Q: What does G0W0@HSE06 with spin-orbit coupling give for tetragonal As4CdIn2Sn (I-42m) (start: HSE06)?
A: The G0W0 class margin is 0.28 eV and the signed inversion gap at the G0W0 level (negative when bands are inverted) is 0.28 eV.

Q: What does G0W0@HSE06 with spin-orbit coupling give for orthorhombic CdGeSr (Pnma) (start: HSE06)?
A: The G0W0 class margin is 0.26 eV, the signed inversion gap at the G0W0 level (negative when bands are inverted) is 0.26 eV and the persistent inversion energy in the single-shot GW approximation is 0.26 eV.

Task: estimate the G0W0@HSE06 with spin-orbit coupling result for monoclinic AsSb (C2/m) (start: HSE06).
Answer: G0W0 class margin 0.33 eV, signed inversion gap at the G0W0 level (negative when bands are inverted) -0.33 eV and persistent inversion energy in the single-shot GW approximation -0.33 eV

Task: estimate the G0W0@HSE06 with spin-orbit coupling result for orthorhombic AsHgNa (Pnma) (start: HSE06).
Answer: G0W0 class margin 0.80 eV, signed inversion gap at the G0W0 level (negative when bands are inverted) -0.80 eV and persistent inversion energy in the single-shot GW approximation -0.80 eV

Q: What does G0W0@HSE06 with spin-orbit coupling give for LiGa3GeBiSb (R3m) (start: HSE06)?
A: The G0W0 class margin is 0.10 eV.

Task: estimate the G0W0@HSE06 with spin-orbit coupling result for rhombohedral BiSeTeTl (R-3m) (start: HSE06).
Answer: G0W0 class margin 0.10 eV, signed inversion gap at the G0W0 level (negative when bands are inverted) 0.10 eV and persistent inversion energy in the single-shot GW approximation 0.10 eV

Task: estimate the G0W0@HSE06 with spin-orbit coupling result for monoclinic Sb2Sn2Zn (C2/m) (start: HSE06).
Answer: G0W0 class margin 0.04 eV, signed inversion gap at the G0W0 level (negative when bands are inverted) -0.04 eV and persistent inversion energy in the single-shot GW approximation -0.04 eV

Task: estimate the G0W0@HSE06 with spin-orbit coupling result for orthorhombic ordered Sn0.5Ge0.5 (Pnnm) (start: HSE06).
Answer: G0W0 class margin 0.02 eV, signed inversion gap at the G0W0 level (negative when bands are inverted) -0.02 eV and persistent inversion energy in the single-shot GW approximation -0.02 eV

Task: estimate the G0W0@HSE06 with spin-orbit coupling result for monoclinic AsBi (C2/m) (start: HSE06).
Answer: G0W0 class margin 0.67 eV, signed inversion gap at the G0W0 level (negative when bands are inverted) -0.80 eV and persistent inversion energy in the single-shot GW approximation -0.67 eV

Q: What does G0W0@HSE06 with spin-orbit coupling give for monoclinic As2SbSr (C2/m) (start: HSE06)?
A: The G0W0 class margin is 0.31 eV, the signed inversion gap at the G0W0 level (negative when bands are inverted) is -0.31 eV and the persistent inversion energy in the single-shot GW approximation is -0.31 eV.

Task: estimate the G0W0@HSE06 with spin-orbit coupling result for Ba2Sr4Pb2NF (Cmmm) (start: HSE06).
Answer: G0W0 class margin 0.13 eV

Q: What does G0W0@HSE06 with spin-orbit coupling give for orthorhombic ordered Sn0.8Ge0.2 (Imma) (start: HSE06)?
A: The G0W0 class margin is 0.76 eV, the signed inversion gap at the G0W0 level (negative when bands are inverted) is -0.76 eV and the persistent inversion energy in the single-shot GW approximation is -0.76 eV.

Task: estimate the G0W0@HSE06 with spin-orbit coupling result for monoclinic Bi2PoTe2 (P21/m) (start: HSE06).
Answer: G0W0 class margin 0.23 eV, signed inversion gap at the G0W0 level (negative when bands are inverted) -0.70 eV and persistent inversion energy in the single-shot GW approximation -0.23 eV

Task: estimate the G0W0@HSE06 with spin-orbit coupling result for rhombohedral InPoSbZn (R3m) (start: HSE06).
Answer: G0W0 class margin 0.07 eV

Q: What does G0W0@HSE06 with spin-orbit coupling give for tetragonal Bi2GeMg (I-42d) (start: HSE06)?
A: The G0W0 class margin is 0.23 eV, the signed inversion gap at the G0W0 level (negative when bands are inverted) is -0.88 eV and the persistent inversion energy in the single-shot GW approximation is -0.23 eV.